Calculated properties

According to RPBE, copper-vacancy-assisted migration of copper-site cobalt in Cu (path: the lowest for long-range travel) (remark: a rival form or path lies close; the same calculation in PBEsol missed its lab check) has an activation volume for migration (positive when the barrier increases with pressure) of 2.5 Å^3, a biaxial strain sensitivity of the activation energy for migration, (111) plane, tension positive, signed minimum over orientations of -29 meV/%, a maximum ∂E$_{m}$/∂ε$_{biax}$ over orientations, (111) plane, tensile strain positive of -21 meV/%, a lower limit over orientations of the slope of hopping barrier versus tensile strain, uniaxial loading along [100] of -59 meV/% and a max. dE_m/dε over orientations (uniaxial stress ∥ [100], tensile ε > 0) of 24 meV/%.
According to DD-RSH-CAM, a nitrogen substitutional on oxygen in rutile GeO$_{2}$ (remark: the host's gap may be too wide; this method missed its lab check) has a (+1/0) charge transition level above the VBM of 0.86 eV, a (+1/0) charge transition level below the CBM of 4.38 eV, a (0/-1) charge transition level above the VBM of 3.41 eV and a (0/-1) charge transition level below the CBM of 1.83 eV.
At the r²SCAN on r²SCAN+rVV10 geometries level, an O atom (in C5H9O2; bonded to H and C; donating an H bond to O) of reacted acetylacetone (enol) (turned into C5H9O2 (with H from the slab, on Si)) on (2×1)-reconstructed Si(100) surface with each dimer atom capped by one H (areal coverage of 0.85 per square nanometer) (remark: other products may be lower) shows an atoms-in-molecules (AIM) charge on O in the ground state of -1.25 e, a Bader charge on O in the core-hole state, including the charge of the hole of -0.74 e and a gain in QTAIM electron population of the adsorbate due to the core hole (exaggerates the charge transfer) of 0.12.
At the ωB97M(2)//PBE0-D3(BJ) level, the gas-phase reaction Ru(EtCp)2 + NH3 → Ru(EtCp)(NH2) + EtCpH (remark: not checked against measurements; the saddle lies below the separated products; the barrier from the reactants' complex may be much higher) shows a ΔH^‡ at 298 K for one step, referenced to isolated reactants of 235.8 kJ mol⁻¹.
According to DFT (PBEsol), Y- and Mo-codoped o-ZrO$_{2}$ (Pca2₁), Y at 12.5% and Mo at 6.25% of the cation sublattice (zero pressure, single Zr$_{26}$Y$_{4}$Mo$_{2}$O$_{64}$ SQS realization, uniform (no nucleation or domain walls) switching through the tetragonal phase) (remark: not checked against measurements) has an E$_{reversed}$ − E$_{initial}$ (dopants fixed in place) of 0.9 meV per formula unit and a c-axis spontaneous polarization, half the polarization change on switching of 46.3 μC/cm².
According to r²SCAN+rVV10, a freestanding HfO$_{2}$ membrane with (111) faces and 5 cation layers, derived from the monoclinic P21/c polymorph (2 O per face in a 49 Å² surface unit cell, each replaced with 2 F) (remark: not checked against measurements) has a CN_eff (cation layer 1 from the surface, two-face average) of 6.0, a CN_eff (cation layer 2 from the surface, two-face average) of 6.7 and a CN_eff (cation layer 3 from the surface, two-face average) of 6.8.
According to DFT (PBEsol), CsCl-type MgPd (#221) (r²SCAN geometry) (remark: the lattice has imaginary phonons at 295 K in one or more functionals) has a Fermi velocity averaged over the Fermi surface of 9.41 ×10⁵ m/s.
At the r²SCAN-D4/SMD//B3LYP-D4 level, the aqueous cleavage of the Si-C bond of Si(CH3)2(OH)-CH3 (a cluster model of a low-k organosilicate) by acid hydrolysis with H3O⁺ (3 further explicit waters, etchant at 1 mol/L, dissociative path) (remark: this method missed its lab check; probably too high, as the hydronium must stay beside the bond) shows a complexation free energy at 25 °C (reactant complex minus separated reactants) of 24.5 kJ mol⁻¹, a Gibbs energy of the first transition state relative to the separated reactants (Si-C breaks and 2 H transfers, 25 °C) of 144.7 kJ/mol, a Gibbs energy of the first intermediate relative to the separated reactants (with the bond broken and nothing in its place, 25 °C) of 109.5 kJ/mol, a G$_{IM2}$ − ΣG(isolated reactants) at 25 °C (bond-cleaved intermediate with the vacated site unoccupied) of 106.2 kJ mol⁻¹ and a Gibbs free energy of the product complex relative to the separated reactants at 25 °C of -73.8 kJ mol⁻¹.
At the HISS level, Cl on O's site in amorphous In-Ga-Zn oxide (In:Ga:Zn = 10:1:1) (at an O site originally bonded to In at 2.15 Å, In at 2.15 Å, In at 2.21 Å, In at 2.21 Å) (remark: a learned potential made the glass; not checked against measurements; one site in one model) shows a ΔE for filling V_O with ½Cl$_{2}$ (q = 0 → +1, E$_{F}$ = E$_{CBM}$, negative if favorable) of -1.05 eV and a ΔE for filling V_O with ½Cl$_{2}$ (q = +2 → +1, E$_{F}$ = E$_{CBM}$, negative if favorable) of -2.04 eV.
According to r²SCAN+rVV10 on r²SCAN geometries, an extra Al atom in densified amorphous SiO$_{2}$ (averaged over the lowest-energy site in each cell) (remark: not checked against measurements; the glass is a bond-switching model) has a (+3/+1) charge transition level above the VBM of 1.93 eV and a (+1/0) charge transition level above the VBM of 4.28 eV.
At the ωB97X-D3(BJ) level, gaseous AlH(NH2)⁺ (singlet, cation of: amidohydridoaluminium) shows a ZPVE of 0.858 eV, a lowest harmonic vibrational frequency of 387 1/cm and a highest harmonic vibrational frequency of 3649 1/cm.
According to PBEsol on r²SCAN geometries, the model's only W atom bonded to six W and two O in the electrode in a stack of amorphous SiO$_{2}$ capacitor with W(110) electrodes and 1.8 excess O atoms per nm² (remark: atoms' shifts narrowly missed their lab check; one small model of the interface; the stack has a lower, rebuilt form) has a frozen-orbital (initial-state) W 4f binding-energy shift w.r.t. the average in the interior of the electrode of 0.37 eV.
According to scalar-relativistic r²SCAN, the neon–chlorine neutral-atom pair in isolation (lowest state identified, negative values mean the chlorine end is negative) has a dipole moment at a separation of 1.5 Å of -2.58 D, a dipole moment at a separation of 1.6 Å of -2.17 D, a dipole moment at a separation of 1.8 Å of -1.47 D, a dipole moment at a separation of 2 Å of -0.96 D, a dipole moment at a separation of 2.2 Å of -0.60 D and a dipole moment at a separation of 2.4 Å of -0.37 D.
According to r²SCAN+rVV10, OH adsorbed on dried amorphous SiO2, with strained, exposed Si and 1.4 free OH per nm² (coverage 0.69 per nm², intact) (remark: one small patch, and a learned potential made the glass; the surface is metastable, as it has a lower form) has a surface deformation energy of 2.93 eV, an adsorbate distortion energy of 0.01 eV, an E$_{int}$ between the deformed adsorbate and surface of -4.89 eV, a non-local van der Waals contribution to the adsorption energy of -0.08 eV, a change in zero-point energy upon adsorption of 0.17 eV and a highest-frequency harmonic mode of the adsorbate of 3878 1/cm.
According to r²SCAN-D4//ωB97X-D3(BJ), the gas-phase dissociation SiMe2Et → SiMe2 + C2H5 (remark: not checked against measurements) has a BDE at 0 K of 2.59 eV.
According to scalar-relativistic PBE0, the xenon–mercury neutral-atom pair in isolation (lowest state found, impact parameter b = 0, vs. E$_{cm}$) (remark: not checked against measurements) has a distance of closest approach r$_{0}$ at E = 1000 eV of 0.784 Å and a distance of closest approach r$_{0}$ at E = 3000 eV of 0.575 Å.
According to r²SCAN+rVV10, polar Pca2₁ HfO$_{2}$ containing Cd on 6.25% of cation sites together with compensating O-site vacancies on 3.12% of O sites (fully relaxed, one Hf$_{30}$Cd$_{2}$O$_{62}$ special quasirandom structure (SQS), single-domain, x_1 along the long axis and x_3 along P, with P referenced to fluorite) (remark: not checked against measurements) has a piezoelectric strain coefficient d$_{33}$ of -1.6 pm/V, a piezoelectric strain coefficient d$_{31}$ of -1.7 pm/V, a piezoelectric strain coefficient d$_{32}$ of -2.4 pm/V, a piezoelectric strain coefficient d$_{15}$ of -1.6 pm/V, a piezoelectric strain coefficient d$_{24}$ of 6.0 pm/V and a piezoelectric strain coefficient d33,f of a laterally clamped film, along c of -2.97 pm/V.
According to HSE06 + Boltzmann transport with a constant mean free path, HfRhGe (#62) (r2SCAN-relaxed structure, b < a < c) (remark: the same calculation in r2SCAN missed its lab check) has an ordinary low-field Hall coefficient R$_{H}$ for B ∥ a at 295 K (negative for electrons) of -1.62 ×10⁻¹⁰ m³/C, a normal Hall coefficient at 295 K (low field along b, negative for n-type conduction) of 2.31 ×10⁻¹⁰ m³/C, an ordinary Hall resistivity per unit field ρ$_{H}$/B at 295 K for weak B along c (negative for electron-like conduction) of 1.17 ×10⁻¹⁰ m³/C and an orientationally averaged weak-field ordinary Hall coefficient at 295 K of 0.618 ×10⁻¹⁰ m³/C.
According to r²SCAN+rVV10, Pca2₁ HfO$_{2}$ with 3.12% Sc on cation sites and 1.56% H on anion sites (σ = 0, single SQS configuration, Hf$_{31}$ScO$_{63}$H) (remark: not checked against measurements) has an a-axis lattice constant of 5.226 Å, a lattice constant b of 5.017 Å and a unit-cell edge c of 5.045 Å.
At the HSE06 on r²SCAN+rVV10 geometries level, wurtzite Al$_{0.67}$Sc$_{0.33}$N with 2.08% Ti on the cation sublattice and 2.08% C on the anion sublattice (zero stress, single Al$_{31}$Sc$_{16}$TiCN$_{47}$ SQS, lowest-energy unconstrained switching path found, 48 f.u. reversed) shows a computed energy gap (at the transition state) of 3.8 eV.
According to PBEsol ΔSCF on r²SCAN+rVV10 geometries, a C atom (in CH3O2S; bonded to 3 H and S) of reacted MeSO3H (split into CH3O2S (on Ru) and OH (on Ru)) on clean Ru(0001) (areal coverage of 0.99 per square nanometer) (remark: its lab check passed, but had no case like this; other products may be lower) has a C 1s binding energy (referenced to the Fermi level, calibrated to one measured line) of 285.17 eV.
According to DFT (r2SCAN), interstitial chlorine in amorphous InGaZnO$_{4}$ (charge -1, as a chloride ion, with Cl bonded to In at 2.65 Å, Zn at 2.75 Å, Zn at 2.75 Å, In at 2.95 Å) (remark: a learned potential made the glass) has a largest harmonic vibrational wavenumber with only the defect atoms free to move of 242 1/cm and a Bader effective charge of that Cl of -0.72 e.
According to DFT-LDA, polar orthorhombic (Pca21) ZrO2 with Y on 6.25% of the cation sites, Sc on 6.25% of the cation sites and compensating vacancies on 3.12% of the O sites (stress-free, one quasi-random Zr28Y2Sc2O62 cell, single domain, axis 1 the long one and 3 along the polarization as counted from fluorite) (remark: not checked against measurements; a more distorted form of the stress-free polar phase is lower) has a piezoelectric strain coefficient d$_{33}$ of -3.3 pm/V, a piezoelectric strain coefficient d$_{31}$ of 10.5 pm/V, a piezoelectric strain coefficient d$_{32}$ of -7.2 pm/V, a piezoelectric strain coefficient d$_{15}$ of 3.1 pm/V, a piezoelectric strain coefficient d$_{24}$ of 15.2 pm/V and a piezoelectric strain coefficient d33,f of a laterally clamped film, along c of -2.39 pm/V.
According to DFT (r2SCAN), an O atom (bonded to 1 In, 1 Ga and 1 Zn; 3.53 Å from the defect) at an O vacancy holding one H (charge -1; as H on metal; the missing O was bonded to 2 In and 1 Ga; nearest metals Ga at 1.8 Å, In at 2.2 Å, In at 2.2 Å, Ga at 3.4 Å and In at 3.5 Å) in a-InGaZnO (In:Ga:Zn = 2:3:1) (remark: not checked against measurements; a learned potential made the glass; it may ionize in a larger cell; metals trap two of the electrons, and in HSE06 such forms are almost never as stable as charge +1; includes a lasting rearrangement of the glass; without the cell's charged background, about 0.2 eV higher per unit of positive charge; with the core hole its sign may differ) has an initial-state O 1s binding energy relative to the average for oxygen in the defect-free film of 0.10 eV and a defect-induced initial-state shift in the O 1s binding energy of the same atom of 0.35 eV.
At the B2GP-PLYP-D3(BJ)//ωB97X-D3(BJ) level, the gas-phase electron-impact dissociative ionization e + B$_{2}$(OH)$_{4}$ → B(OH)$_{2}$⁺ + B(OH)$_{2}$ + 2e (parent molecule: tetrahydroxydiboron) (remark: not checked against measurements) shows a 0 K thermochemical threshold energy of 11.05 eV.
At the RPBE//rev-vdW-DF2 level, the reaction Ir(acac)3* → Ir(acac)2* + acac* on Ir(111) precovered with 1.2 acac per nm² (1.61 nm² cell, acac: acetylacetonate) (remark: the barrier may be far too high, as the path may not begin at the reactant's lowest pose; any barrier to entering the layer is left out; DFT didn't follow the whole path) shows an apparent activation barrier, referenced to the gas-phase reactant of 4.19 eV.
At the r²SCAN+rVV10//rev-vdW-DF2 level, the reaction BC* → B* + C* on Al/Ni-terminated NiAl(110) (remark: the same calculation in rev-vdW-DF2 missed its lab check; the saddle has no imaginary mode on a rigid slab) shows an activation barrier relative to the adsorbed reactant of 1.45 eV.
According to LAK + Landauer transport, the asymmetric 90° grain boundary (1 0 0)/(0 1 0) in δ-Ni2Si (remark: the same calculation in r2SCAN missed its lab check on pure metals' clean boundaries; a form of nearly equal energy has another resistance; may not be converged) has an AR of 2.40 fΩ m², a ⟨R⟩ for electrons impinging from the (1 0 0) grain of 61.6 %, a ⟨R⟩ for electrons impinging from the (0 1 0) grain of 59.8 % and a conductance per area from the Landauer formula of 0.2530 ×10¹⁵ S/m².
According to DFT (r2SCAN), Al on the Co site at the Σ11 (113)[1$\bar{1}$0] symmetric tilt grain boundary in fluorite CoSi$_{2}$ (area per solute atom of 0.94 nm²) (remark: not checked against measurements) has a lowest segregation energy, referenced to a substitutional site in bulk CoSi$_{2}$ (negative values favour segregation) of -0.89 eV.
At the rev-vdW-DF2 level, Ag lattice-matched in-plane to an Zn(0001) substrate (remark: the same calculation in r2SCAN+rVV10 missed its lab check on wetting) shows a formation energy per atom of monolayer 1 relative to the unstrained bulk metal (negative = wetting) of 0.40 eV, a formation energy per atom of monolayer 2 relative to the unstrained bulk metal of 0.34 eV, a formation energy per atom of monolayer 3 relative to the unstrained bulk metal of 0.28 eV, an excess surface energy of the monolayer-covered substrate over the bare substrate, bulk-metal reference of 1.08 J/m2, a mean adatom binding energy in the first ML, gas-phase atom reference (positive = bound) of 2.36 eV and a burial energy per atom of the first monolayer, below the substrate's top layer of -0.13 eV.
According to scalar-relativistic Hartree-Fock, the sodium–lanthanum neutral-atom pair in isolation (lowest potential curve found, separated-atom asymptote set to zero) (remark: not checked against measurements) has an interaction energy at a separation of 1.1 Å of 76.23 eV, an interaction energy at a separation of 1.2 Å of 55.14 eV, an interaction energy at a separation of 1.3 Å of 40.62 eV, an interaction energy at a separation of 1.4 Å of 30.03 eV, an interaction energy at a separation of 1.5 Å of 21.95 eV and an interaction energy at a separation of 1.6 Å of 15.96 eV.
At the r²SCAN+rVV10 level, a freestanding Hf$_{0.5}$Zr$_{0.5}$O$_{2}$ membrane with (111) faces and 5 cation layers, derived from the monoclinic P21/c polymorph (Hf and Zr on alternating planes, each surface covered with 1 H$_{2}$O per 49 Å² cell) (remark: not checked against measurements; sensitive to the arrangement of H) shows a cation interlayer distance d_1,2, counted from the higher-vacuum-level face of 2.833 Å, a cation interlayer distance d_2,3, counted from the higher-vacuum-level face of 2.832 Å, a cation interlayer distance d_3,4, counted from the higher-vacuum-level face of 2.834 Å and a cation interlayer distance d_4,5, counted from the higher-vacuum-level face of 2.830 Å.